Computed values

Q: What does rev-vdW-DF2 give for CH3C(CH2)CH3 on Mo(111)?
A: The nearest-neighbour C_ads–Mo_surf distance is 2.24 Å, the nearest-neighbour H_ads–Mo_surf distance is 2.10 Å, the longest C-C bond length in the adsorbate is 1.53 Å and the length of the C–H bond in the adsorbed state is 1.15 Å.